Computed values

Ba2SeI2 in R-3m by DFT-HSE06 → calculated Eg 3.67 eV
BeLi2SiO4 in Pc by DD-r2SCANH → calculated Eg 10.40 eV
cesium potassium copper oxide Cs2KCuO2 in P4_2/mnm by DFT-HSE06 → calculated Eg 2.52 eV
Li2SiAs2 in Fdd2 by DFT-HSE06 → calculated Eg 1.71 eV
BPO4 in P-43n by DD-RSH-CAM → calculated Eg 12.27 eV
strontium hydride Sr3H5 in P6_3/mcm by DFT-HSE06 → calculated Eg 0.00 eV
lithium copper sulfide Li3CuS2 in P-4m2 by DFT-HSE06 → calculated Eg 3.33 eV
chromium iron aluminum boride CrFeAlB2 in Cmcm by DFT-r2SCAN → calculated Eg 0.00 eV
Li3CrH3O in Immm by DFT-r2SCAN → calculated Eg 0.00 eV
cesium silver copper bromide Cs2AgCuBr6 in I4/mmm by DFT-HSE06 → calculated Eg 0.00 eV
Ca3Cr2O6 in C2/m by r2SCAN+U → calculated Eg 3.22 eV
ScZr2OsCu2 intermetallic in P-3m1 by DFT-r2SCAN → calculated Eg 0.00 eV
TlPbF3 in R3c by DFT-HSE06 → calculated Eg 4.68 eV
CaYO4N in Cm by an optimally tuned hybrid with spin-orbit coupling → calculated Eg 5.01 eV
cobalt manganese sulfide CoMnS2 in Pmc2_1 by DFT-HSE06 → calculated Eg 2.04 eV
orthorhombic GeS in Pnma by DFT-HSE06 → calculated Eg 1.69 eV [measured: band gap 1.8 eV (300 K)]